DFT results

| crystal | symmetry | functional | isotropic aggregate V$_S$ [km s⁻¹] | Debye temperature Θ$_D$ from the average sound velocity [K] |
|---|---|---|---|---|
| monoclinic Mg$_6$HfZr$_2$In$_3$ | C2/m | SevenNet-0 (machine-learned potential) | 1.861 | 224.1 |